Compound  Symmetry  System  Method  Remark  Electron effective mass [m₀]
Ga4Al2P3As3  Pm  -  r²SCAN+D3(BJ)  doubtful  0.21
P4S9 (tetraphosphorus nonasulfide)  P21/c  uniaxial [100] strain of +2%  HSE06+D3(BJ)  doubtful  1.54
ZrS3 (zirconium trisulfide)  P21/m  +6.75% [001]/[010] shear strain  GFN1-xTB (tight binding)  doubtful: it relaxed to a cell whose proportions differ from the given one's by over 8%  0.89
C5H6N2O5  P-1  +1.2% biaxial strain in the (001) plane  r²SCAN+rVV10  doubtful  5.96
Sr2TeSeV4O16  C2/m  at 3 GPa  DFT (PBEsol)  -  1.18
higher manganese silicide Mn4Si7  -  uniaxially strained by +1.6% along [001], zero transverse strain  DFT (PBEsol)  doubtful: the result may have an error that comes from the set-up or the analysis  2.77
Li2ZnGeTe4  I-42m  -  HSE06 hybrid DFT  -  0.24
CdZnTiSe4  I-4  -  r2SCAN meta-GGA  doubtful  0.69
C2H9N11O8  C2/c  at 0.5 GPa  rVV10  doubtful: two programs disagree under rVV10  5.35
PN2Cl5  P1  P = 1.5 GPa  r²SCAN+D4  doubtful  4.03
NaPuCO5  P63/mmc  +3.6% biaxial strain in the (11-20) plane  DFT (PBEsol)  doubtful  4.87
Ag3CuS2  I41/a  biaxially strained by -1.6% in the (001) plane  DFT (PBEsol)  doubtful: the result may have an error that comes from the set-up or the analysis  0.80
V2O5 (vanadium pentoxide)  Pbam  -  r2SCAN meta-GGA  -  1.01
ilmenite-type zinc metatitanate  R-3  biaxially strained by +2% in the (0001) plane  r2SCAN meta-GGA  -  3.11
MnInAsSe  R3m  -  TASK  not the ground state  0.08
C4H4Br2  P-1  on the lattice of C4H4I2  r²SCAN+D4  -  1.97
Mg5BeNiSe8  Immm  -  TASK  -  0.49
Pb4GaTaO8  Cmmm  P = 6 GPa  r2SCAN meta-GGA  -  0.35
Zn2STe  I-42d  -  HSE06 hybrid DFT  -  0.15
NaInSnF6  P312  -  r2SCAN meta-GGA  -  0.65
tetragonal bismuth ferrite  -  uniaxial [100] strain of +1.5%  rev-vdW-DF2  -  1.77
Li2MgSnSe4  I-4  -  DFT (PBEsol)  -  0.28
C5H12Cl2N2Pd  P212121  -  r2SCAN meta-GGA  -  4.19
Cd3Be5S4Se4  P3m1  P = 12 GPa  DFT (PBEsol)  -  0.20